## GeSi4 [R-3m]
GGA-PBEsol results
heat of formation: 0.0 eV/atom

## Cr<sub>3</sub>CuAl<sub>2</sub>C (chromium copper aluminum carbide) [Fd-3m, #227]
GGA-PBE results
heat of formation: -0.1 eV/atom

## HfSnSe<sub>4</sub> (hafnium tin selenide) [I4<sub>1</sub>/a, #88]
GGA-PBE results
heat of formation: -0.7 eV/atom

## SnSi<sub>5</sub>C<sub>6</sub> [R3, #146]
PET-OMat-S (machine-learned potential) results
heat of formation: 0.0 eV/atom

## Al<sub>3</sub>PAs<sub>2</sub> [I-4m2, #119]
r2SCAN meta-GGA results
heat of formation: -0.7 eV/atom

## TaNbSe<sub>8</sub> (tantalum niobium selenide) [P422, #89]
GGA-PBEsol results
heat of formation: -0.6 eV/atom

## ZnGa<sub>2</sub>SiO<sub>6</sub> [P4/mmm, #123]
r2SCAN meta-GGA results
heat of formation: -1.1 eV/atom

## La<sub>2</sub>PtSi<sub>6</sub> (lanthanum platinum silicide) [Amm2, #38]
PET-OMat-S (machine-learned potential) results
heat of formation: -0.5 eV/atom

## Sn2Si2CGe3 [R3m]
GGA-PBEsol results
heat of formation: 0.5 eV/atom

## α-SnO
SevenNet-0 (machine-learned potential) results
remark: doubtful: it includes the strain energy of another functional's geometry
heat of formation: -1.3 eV/atom
observed: formation enthalpy = -68.4 kcal/mol (single crystal, 298 K)

## AlB<sub>7</sub>N<sub>4</sub>P<sub>4</sub> [Pmm2, #25]
PBE+D3(BJ) results
heat of formation: -0.4 eV/atom

## Co-Fe-Mg compound Co<sub>2</sub>FeMg [Fm-3m, #225]
revPBE results
heat of formation: 0.1 eV/atom

## ScSiGeNbO<sub>8</sub> [I-4m2, #119]
revTPSS results
remark: doubtful: it includes the strain energy of another functional's geometry
heat of formation: -2.5 eV/atom

## AlCl3 [Pm-3m]
r2SCAN meta-GGA results
heat of formation: -1.4 eV/atom
observed: AlCl3 (C2/m): formation enthalpy = -704.2 kJ/mol (298.15 K)

## In<sub>2</sub>GaN<sub>3</sub> (indium gallium nitride) [I-4m2, #119]
PBE+D3(BJ) results
heat of formation: -0.1 eV/atom

## TlAsO4 [I-4]
DFT-LDA results
remark: doubtful: it relaxed to a cell whose proportions differ from the given one's by over 8%
heat of formation: -1.0 eV/atom